Simulation summary

* cesium actinium oxide (CsAcO2) in P63/mmc, (0001) slab: r2SCAN+rVV10 (remark: may be polar) surface energy 1.35 J/m²
* barium beryllium arsenide (BaBe2As2) in P-3m1, (01-11) slab: r2SCAN+rVV10 surface energy 0.38 J/m²
* Ni4GaGe in Pmn21, (011) surface, no spin: r2SCAN surface energy 1.84 J/m²
* Be2InN5Si2(101) surface in C2: r2SCAN surface energy 2.23 J/m²
* Bi3FILiO3S(001) surface in P21/m: r2SCAN+rVV10 surface energy 0.11 J/m²
* titanium tin tungsten oxide (Ti15Sn4WO40) in P1, (10-1) slab: r2SCAN (remark: may be polar) surface energy 1.13 J/m²
* AsBr3Rb4(20-1) surface in P21: r2SCAN+rVV10 surface energy 0.21 J/m²
* Al2CS(010) surface in Pmc21: r2SCAN surface energy 0.63 J/m²
* CuI2LaO(001) surface in P21/m: r2SCAN surface energy 0.03 J/m²
* As7Ba2Br(102) surface in P21/m: r2SCAN surface energy 0.24 J/m²
* scandium tin oxide (Sc4SnO) in C2/c, (20-1) slab: r2SCAN surface energy 1.15 J/m²
* Ag2BeSiTe4(102) surface in I-4: r2SCAN surface energy 0.37 J/m²
* magnesium manganese oxide (Mg5MnO6) in C2/m, (131) slab: r2SCAN+U surface energy 1.01 J/m²
* silver gallium tantalum oxide (Ag4GaTa3O12) in P21/m, (001) slab: r2SCAN surface energy 0.83 J/m²
* Ba4O8TeV2(001) surface in I-42d: r2SCAN (remark: perhaps lowered by a distortion) surface energy 0.54 J/m²
* lanthanum aluminum carbide (LaAl3C3) in P63/mmc, (10-10) slab: r2SCAN+rVV10 surface energy 1.57 J/m²
* Y2WIr3 intermetallic in R-3m, (10-11) slab: r2SCAN surface energy 2.12 J/m²
* nickel germanide (NiGe2) in Fm-3m, (111) slab, NM calculation: r2SCAN surface energy 0.80 J/m²
* tantalum cobalt silicide (Ta2Co3Si) in P63/mmc, (11-20) slab: r2SCAN surface energy 2.77 J/m²
* calcium copper zirconium oxide (CaCu2ZrO4) in P2/c, (010) slab: r2SCAN surface energy 0.76 J/m²
* TaCuGa2 intermetallic in P4/mmm, (100) slab: r2SCAN surface energy 1.75 J/m²
* Cd2GeMgTe4(100) surface in I-4: r2SCAN surface energy 0.42 J/m²
* La2NP(21-34) surface in R-3m: r2SCAN surface energy 0.73 J/m²
* Be4PoTe3(210) surface in Pmn21: r2SCAN+rVV10 surface energy 0.50 J/m²